GGA-PBEsol run on La3Mn2N5 in Immm, (100) surface, 3.6 Å film (remark: not the ground state) finished: mean distance to the nearest neighbour = 2.063 Å, distance between the film's outermost nuclei = 4.811 Å, shortest distance between two atoms = 1.951 Å
GGA-PBEsol run on CeU₃B₃C₅ in Pmm2 (remark: doubtful: the cell and its end members may not have kept one structure) finished: energy of mixing from U4B3C5 and Ce4B3C5 in the Pmm2 structure = 11.09 meV/atom
r²SCAN run on Li₂NiCuO₄ in P2/m finished: density of states within about 0.4 eV of the Fermi level = 0.161 states/eV per atom
HSEsol run on Nb₂VO₆ in P4₂/mnm, neutral oxygen vacancy (site 2 of 2), 36-atom supercell (remark: not the ground state) finished: net spin moment of the cell = 8 μB, largest spin moment on one atom = 2.039 μB